DFT results

PBEsol on HSE06 geometries gives As on Si's site next to F on C's site in 4H-SiC in P63mc (4H polytype, charge +1, spin 1/2, on the hexagonal site of Si and the quasi-cubic site of C, about C1 symmetry, nucleus: Si with 3 C at 1.86 to 1.88 Å, with the most spin) (remark: the isotropic part lacks core polarization) an isotropic ²⁹Si hyperfine parameter A_iso of -305 MHz and a ²⁹Si anisotropic hyperfine parameter b (with A∥ = a + 2b) of -48.5 MHz.
HSE06 predicts that a vanadium interstitial defect neighboring a substitutional Au impurity in Si-I (charge +2, spin 1, about C2v symmetry, nucleus: Si with 4 Si at 2.34 to 2.42 Å and 1 V at 2.47 Å, 2.47 Å from the atom with the most spin, mean of 2 alike) (remark: rough, as it's sensitive to the k-mesh; the isotropic part lacks core polarization) has an isotropic ²⁹Si hyperfine parameter A_iso of 24.7 MHz and a ²⁹Si anisotropic hyperfine parameter b (with A∥ = a + 2b) of 0.81 MHz.
HSE06 gives Si_N-Hf_Si in β-Si3N4 (charge -2, spin 1/2, on the N site with 3 Si at a mean 1.74 Å, about C1 symmetry, nucleus: Si with 1 N at 2.21 Å and 2 Si at 2.39 to 2.46 Å, part of the defect and with the most spin) (remark: the isotropic part lacks core polarization) an isotropic ²⁹Si hyperfine parameter A_iso of 2.51 MHz and a ²⁹Si anisotropic hyperfine parameter b (with A∥ = a + 2b) of -51.5 MHz.
HSE06 gives a Zn_Si center in zinc-blende Si0.5Ge0.5 (an ordered alloy, charge 0, spin 1, about C3v symmetry, nucleus: Si with 4 Ge at 2.40 to 2.41 Å, 2.4 Å from the atom with the most spin, mean of 6 alike) (remark: probably depends on the cell's size; the isotropic part lacks core polarization) an isotropic ²⁹Si hyperfine parameter A_iso of -0.64 MHz and a ²⁹Si anisotropic hyperfine parameter b (with A∥ = a + 2b) of -2.17 MHz.